DFT results

the gas-phase dissociative electron attachment e⁻ + Se(OH)(OMe) → Se(OH)⁻ + OCH3 was studied in ωB97M-V//ωB97X-D3(BJ) (remark: not checked against measurements), where its thermochemical threshold energy at 0 K equals 0.65 eV. Within CCSD(T)//ωB97X-D3(BJ), the gas-phase ion-pair formation e⁻ + RuO3F → RuO2F⁺ + O⁻ + e⁻ (remark: not checked against measurements; some of this molecule's thresholds have a large triples correction; a ground state's spin is unsure; spin-contaminated) is found to have a thermochemical threshold energy at 0 K of 12.86 eV. Within ωB97M-V//ωB97X-D3(BJ), electron-attachment-induced NH2 loss from gas-phase V(NH2)4 giving V(NH2)3⁻ (remark: not checked against measurements) is found to have a thermochemical threshold energy at 0 K of 2.65 eV. Within ωB97M-V//ωB97X-D3(BJ), F atom elimination from TiF4(AsH3) upon gas-phase electron capture to leave the TiF3(AsH3)⁻ anion (remark: not checked against measurements) is found to have a thermochemical threshold energy at 0 K of 4.52 eV. the ionizing collision of an electron with a free CF3CH2OCF2CHF2 molecule producing CHF2CFOCH2CF3 + F⁺ + 2e (parent molecule: 1,1,2,2-tetrafluoroethyl 2,2,2-trifluoroethyl ether) was studied in B2GP-PLYP-D3(BJ)//ωB97X-D3(BJ) (remark: this method's mean absolute error is over its lab check's limit), where its thermochemical threshold energy at 0 K equals 22.50 eV. the gas-phase dissociative ionization e⁻ + Ir(acac)(CO) → Ir(CO)⁺ + acac + 2 e⁻ (acac: acetylacetonato) was studied in PBE0-D3(BJ)//ωB97X-D3(BJ) (remark: not checked against measurements), where its thermochemical threshold energy at 0 K equals 12.15 eV. electron-attachment-induced PH3 loss from gas-phase AlH3(PH3) giving AlH3⁻ was studied in B2GP-PLYP-D3(BJ)//ωB97X-D3(BJ) (remark: not checked against measurements), where its thermochemical threshold energy at 0 K equals 0.31 eV. the gas-phase dissociative ionization e⁻ + SeEtCl → SeCl⁺ + C2H5 + 2 e⁻ was studied in r²SCAN-D4//ωB97X-D3(BJ) (remark: not checked against measurements), where its thermochemical threshold energy at 0 K equals 11.62 eV.